DFT results

DFT (r2SCAN) run on Li2NiAs2O7 [Imma] finished: largest spin moment on one atom = 1.680 μB